First-principles data

tetragonal HfSrO₃, (100) face, 11.6-Å-thick slab by PBEsol → IP 5.76 eV
B20 CoSi in P2₁3, (001) face, 6.6-Å-thick slab by PBEsol → surface formation energy 2.25 J/m^2
Sb4Se3Te3 in P-1 by PBEsol+D3(BJ) → calculated largest spacing between adjacent energy levels near the Fermi level 0.257 eV, calculated occupied-unoccupied gap 0.257 eV; vs observed: Sb2Se1.5Te1.5 (alloy): optical gap 0.09 eV (optical properties)
wurtzite MgTe, neutral Mg_Te, 36-atom simulation cell, -0.5% equibiaxial strain parallel to (0001) by PBE → cell spin magnetic moment 1.997 μB, largest local magnetic moment (spin contribution) 0.078 μB